Simulation summary

crystal	space group	functional	volume [Å³/atom]
ScAsS	P3m1	r²SCAN	21.1
As₃Se₄	#12	r²SCAN+rVV10	23.1
PaGe₂	#65	r²SCAN	21.2
Ca₂V₂O₇	#2	HSE06	13.3